DFT results

Crystal	Space group	System	Theory	Conductivity effective mass of electrons [m_e]
K2PbZn	Cmcm, orthorhombic	carriers: electrons	a thermal average over PBEsol's bands (fitted to HSE06's, with spin-orbit coupling)	0.58